Calculated properties

Crystal	Space group	System	Method	Remark	Result
Ga2 Ge1 Te4	R-3m, rhombohedral	4.5 GPa	DFT (LDA)	-	density of states within about 0.2 eV of the Fermi level 0.491 states/eV per atom
NiAgCu	I4mm	at 3 GPa	DFT (LDA)	-	density of states within about 0.2 eV of the Fermi level 0.637 states/eV per atom; mean Fermi velocity 4.368 10⁵ m/s
Mg2Ag3In3	P-6m2	+2.4% biaxial strain in the (0001) plane	DFT-PBE	-	density of states within about 0.2 eV of the Fermi level 0.307 states/eV per atom; energy relative to the unstrained cell 4.785 meV/atom; mean in-plane stress, positive in tension 1.589 GPa
ordered Zr0.5Ti0.5Si	Cmmm, orthorhombic	-	LAK	-	density of states within about 0.2 eV of the Fermi level 0.508 states/eV per atom
Bi1 Ca4 Sn1	P4mm, tetragonal	-	DFT-PBE	-	density of states within about 0.2 eV of the Fermi level 0.750 states/eV per atom
As1 La1 P2	C2/m, monoclinic	(010) in-plane biaxial strain of +3%	DFT-PBE	-	density of states within about 0.2 eV of the Fermi level 0.460 states/eV per atom; energy relative to the unstrained cell 15.66 meV/atom; mean in-plane stress, positive in tension 3.614 GPa
CrVS4	P-6m2	-1.5% biaxial strain in the (0001) plane	rev-vdW-DF2	-	density of states within about 0.2 eV of the Fermi level 0.449 states/eV per atom; spin polarisation near the Fermi level -8.34 %; largest spin moment on one atom 0.290 μB
TaNbN2	P-3m1	+0.75% shear strain between [1-100] and [0001]	DFT-PBE	-	density of states within about 0.2 eV of the Fermi level 0.203 states/eV per atom
Co1 Ru1 Si2	P4/mmm, tetragonal	-	DFT-PBEsol	-	density of states within about 0.2 eV of the Fermi level 0.428 states/eV per atom; mean Fermi velocity 4.178 10⁵ m/s; shear modulus (Hill average) 90.26 GPa; Young's modulus (Hill average) 242.3 GPa; elastic constant C11 393.6 GPa; elastic constant C12 204.6 GPa
Sn2PbSi	R3m	-	DFT (LDA)	-	density of states within about 0.2 eV of the Fermi level 0.137 states/eV per atom
HfSi3C2Ge2	P3m1	-	DFT (LDA)	-	density of states within about 0.2 eV of the Fermi level 0.343 states/eV per atom
Al1 Nb2	P6_3/mmc, hexagonal	-	PW91	-	density of states within about 0.2 eV of the Fermi level 0.766 states/eV per atom
Cu2 Pb1 Sn1 Te5	P3m1, trigonal	-	DFT (LDA)	-	density of states within about 0.2 eV of the Fermi level 0.540 states/eV per atom
C1 Ge1 Si2	P-4m2, tetragonal	-	DFT-r2SCAN	-	density of states within about 0.2 eV of the Fermi level 0.162 states/eV per atom
Ta2CSi	R-3m	-	DFT-r2SCAN	-	density of states within about 0.2 eV of the Fermi level 0.633 states/eV per atom; mean Fermi velocity 5.320 10⁵ m/s
Al5 Co1 W2	P4/mmm, tetragonal	-	DFT-PBE	-	density of states within about 0.2 eV of the Fermi level 0.407 states/eV per atom; spin polarisation near the Fermi level -56.40 %; largest spin moment on one atom 1.301 μB
ordered Ta0.5Nb0.5Mo	C2/m, monoclinic	-	DFT-PBE	-	density of states within about 0.2 eV of the Fermi level 0.656 states/eV per atom; mean Fermi velocity 6.631 10⁵ m/s
MoN	P-6m2	on the lattice of NbN	DFT-PBE	-	density of states within about 0.2 eV of the Fermi level 0.622 states/eV per atom; mean Fermi velocity 5.561 10⁵ m/s
C1 Nb2	P-3m1, trigonal	(0001) in-plane biaxial strain of -0.5%	DFT-r2SCAN	-	density of states within about 0.2 eV of the Fermi level 0.325 states/eV per atom; energy relative to the unstrained cell 1.139 meV/atom; mean in-plane stress, positive in tension -2.576 GPa
C3 Ge1 Si4	P-43m, cubic	-	DFT (LDA)	doubtful	density of states within about 0.2 eV of the Fermi level 0.113 states/eV per atom
Nb2Se5	I4/mmm	-	AM05	-	density of states within about 0.2 eV of the Fermi level 0.525 states/eV per atom
Co1 Fe2 Ni1	Cm, monoclinic	2.5 GPa	DFT (LDA)	-	density of states within about 0.2 eV of the Fermi level 1.011 states/eV per atom; mean Fermi velocity 2.414 10⁵ m/s; spin polarisation near the Fermi level -51.94 %; largest spin moment on one atom 2.514 μB
WMo3	P2/m	-	DFT-r2SCAN	-	density of states within about 0.2 eV of the Fermi level 0.519 states/eV per atom
MnFeCo3Ni3	P-4m2	-2% biaxial strain in the (001) plane	DFT-PBEsol	-	density of states within about 0.2 eV of the Fermi level 1.209 states/eV per atom; spin polarisation near the Fermi level -4.79 %; largest spin moment on one atom 2.718 μB; energy relative to the unstrained cell 7.343 meV/atom; mean in-plane stress, positive in tension -5.695 GPa